DFT results

amorphous oxide with a metal composition of In:Ga:Zn = 4:1:1, O atom (neighbours In at 2.09 Å (which has 6 O), In at 2.13 Å (6 O), In at 2.13 Å (6 O); 2.45 Å from the defect) at an O vacancy holding one H (charge -1; as H on metal; the missing O was bonded to 4 In; nearest metals In at 1.6 Å, In at 2.0 Å, In at 2.3 Å, In at 2.7 Å and In at 3.8 Å) / LAK on r2SCAN geometries (remark: such values missed their lab check; a learned potential made the glass; it may ionize in a larger cell; metals trap two of the electrons, and in HSE06 such forms are almost never as stable as charge +1) / C_Q(¹⁷O) 4.83 MHz / ηQ 0.33